r2SCAN+rVV10 predicts that the ligand transfer F* + Zn(CH3)2 → CH3* + ZnF(CH3), which hands CH3 to a top In atom (originally bonded to 6 F) on InF3(01-12) (simulation cell with a 1.17 nm² cross-section parallel to the surface) has a zero-point correction to the adsorption energy before reaction of 0.01 eV. r2SCAN+rVV10 gives the reaction O-TaCl2(OH)2* + H2O → O-TaCl(OH)3* + HCl (co-reactant's ligand exchange; following O-H* + TaCl5 → O-TaCl4* + HCl and then O-TaCl4* + H2O → O-TaCl3(OH)* + HCl and then O-TaCl3(OH)* + H2O → O-TaCl2(OH)2* + HCl; the grafted Ta is bonded to one O and one OH of the surface) on α-cristobalite SiO2(101) slab with 4.9 single Si–OH groups per square nanometer of surface (calculated in a cell of 1.63 square nanometers) a zero-point correction to the adsorption energy before reaction of 0.12 eV and a zero-point correction to the reaction energy (from the separated reactants to the separated products) of -0.07 eV.